DFT results

Q: What does PET-OMAD-S (machine-learned potential) give for Ti substituting for Sn in Hf2SnGeO8 (Cmm2) (1 in 4)?
A: The energy of substitution is -4.23 eV.

Q: What does HSE06 give for Pb5 S4 Se4 Sn3 (Pmm2)?
A: The computed width of the largest electronic gap close to E$_F$ is 0.470 eV and the computed highest occupied to lowest unoccupied eigenvalue gap is 0.470 eV.

Task: estimate the PBEsol result for Al6 Ge1 Rh6 Si2 (R$\bar{3}$).
Answer: density of states within about 0.4 eV of the Fermi energy 0.395 states/eV per atom, isotropic shear modulus μ (Hill approximation) 76.43 GPa, aggregate Young's modulus Y (VRH) 200.4 GPa, highest Gamma-point phonon wavenumber of the calculated cell 370.3 cm⁻¹, mixing enthalpy with respect to P$\bar{3}$m1 Rh$_2$Al$_2$Si and P$\bar{3}$m1 Rh$_2$Al$_2$Ge 1.036 meV atom⁻¹ and Voigt-Reuss-Hill Poisson ratio ν$_{VRH}$ 0.311

Task: estimate the TM result for L12 TaIr3 (Pm-3m).
Answer: density of states within about 0.4 eV of the Fermi energy 0.389 states/eV per atom

Task: estimate the HSE06 result for Al3 Ga3 In1 Sb7 (R3m).
Answer: computed width of the largest electronic gap close to E$_F$ 0.763 eV and computed highest occupied to lowest unoccupied eigenvalue gap 0.763 eV

Q: What does vdW-DF2 give for Cu1 Ni3 Y2 (P6$_3$/mmc)?
A: The density of states within about 0.4 eV of the Fermi energy is 0.594 states/eV per atom.

Q: What does HSE06 give for ordered Cd$_{0.75}$Hg$_{0.25}$S$_{0.75}$Se$_{0.25}$ (0 1 0) (Cm) (10.4 Å thick film)?
A: The electron affinity (EA) is 4.18 eV.

Q: What does PBEsol give for a neutral Si vacancy (site 1 of 7) in TaTi7Si7Ge (Pm) (32-atom cell)?
A: The density of states within about 0.4 eV of the Fermi energy is 0.659 states/eV per atom.

Task: estimate the mBEEF result for In2 Rh1 (3 1 1) (Fm$\bar{3}$m) (11.4 Å thick film).
Answer: vacuum work function 4.17 eV

Q: What does HSE06 give for a lithium-for-zinc substitution in Na1 P1 Zn1 (P6$_3$/mmc) (1 out of 8) (remark: doubtful: a missing or small moment may come from starting with too little spin, or none)?
A: The computed width of the largest electronic gap close to E$_F$ is 1.889 eV, the net spin magnetisation per cell is 0.000 μB and the highest spin moment of any atom is 0.000 μB.

Task: estimate the SG4 result for Se substituting for Te in Sc7Te (Cmcm) (1 in 4) (remark: doubtful: it includes the strain energy of another functional's geometry).
Answer: energy of substitution -0.64 eV

Q: What does HSEsol give for K1 O6 Pb2 Ru1 (0 1 0) (P2$_1$/c) (9.4 Å thick film) (remark: doubtful)?
A: The spin polarization near E$_F$ is 75.63 %.

Q: What does BEEF-vdW give for S2 Sb5 Se5 (1 0 0) (C2/m) (6.6 Å thick film) (remark: doubtful)?
A: The density of states within about 0.2 eV of the Fermi energy is 0.261 states/eV per atom.

Q: What does HSE06 give for a neutral missing silicon atom in Pt1 Sb1 Si1 (Pbca) (calculated in a cell of 24 atoms)?
A: The computed highest occupied to lowest unoccupied eigenvalue gap is 0.000 eV.

Task: estimate the HSE06 result for a neutral missing aluminum atom (site 3 of 5) in Al5 N6 Sc1 (P3m1) (calculated in a cell of 48 atoms).
Answer: mean outward displacement of first-shell atoms from the defect site 0.225 Å and greatest distance moved by any host atom 0.235 Å

Task: estimate the LDA result for a neutral nitrogen interstitial in Mg1 Si3 Sr2 Zn4 (P$\bar{4}$m2) (calculated in a cell of 30 atoms).
Answer: density of states within about 0.4 eV of the Fermi energy 0.269 states/eV per atom